Q: What does PBEsol give for Ir4Co4RhAl3 [P2/m, #10]?
A: The formation energy is -0.3 eV/atom.